First-principles data

Fe₂Pd₃Zn [P4/mmm]; LDA (VWN); density of states within about 0.4 eV of the Fermi level: 0.686 states/eV per atom; spin polarisation near the Fermi level: -56.20 %; largest spin moment on one atom: 2.975 μB
MgIr₃ [Imm2]; HSE12; density of states within about 0.4 eV of the Fermi level: 0.350 states/eV per atom
VP (vanadium monophosphide) [P6̄m2]; r2SCAN+rVV10; density of states within about 0.4 eV of the Fermi level: 0.427 states/eV per atom; Drude plasma energy (mean over directions): 2.305 eV; Drude plasma energy (in the basal plane): 1.991 eV; Drude plasma energy (along c): 2.830 eV; resistivity times mean free path, ρλ (mean over directions): 31.61 10⁻¹⁶ Ω m²; resistivity times mean free path, ρλ (in the basal plane): 37.94 10⁻¹⁶ Ω m²
B2 TiRu [Pm3̄m]; AM05; density of states within about 0.4 eV of the Fermi level: 0.290 states/eV per atom
Zr2CO [P4mm]; DFT-LDA; density of states within about 0.4 eV of the Fermi level: 0.317 states/eV per atom
CaMg₅Ge₂O₂ [Imm2]; SG4; density of states within about 0.4 eV of the Fermi level: 0.112 states/eV per atom
Pt₃Ag₂ [C2/m]; vdW-DF3-opt2; density of states within about 0.4 eV of the Fermi level: 0.820 states/eV per atom
Ta₂NbSnS₈ [Pmm2]; r2SCAN+D3(BJ); density of states within about 0.4 eV of the Fermi level: 0.455 states/eV per atom